Computed values

At the DFT-r2SCAN level, trigonal Sn$_{3}$Ge$_{4}$C (space group P3m1) (uniaxial strain ∥ [0001]: +2%) shows an E(ε) − E(0) of 4.414 meV/atom and a uniaxial stress σ (positive in tension) of 2.915 GPa.

According to DFT-r2SCAN, rhombohedral Cd$_{3}$BeS$_{2}$Se$_{2}$ (space group R3m) (+0.5% isotropic strain within the (10-10) plane) has an E(ε) − E(0) of 0.347 meV/atom and a mean in-plane stress σ$_{∥}$ (positive = tensile) of 0.459 GPa.